Computed values

O4 Ti1 V1 (space group I41md), (100) face, d_slab = 9.7 Å; DFT-r2SCAN; vacuum work function: 5.57 eV
Li2SnGeS4 (space group Cm), Bi substituting for Sn, 1 in 4; DFT-PBEsol; substitution energy: 1.11 eV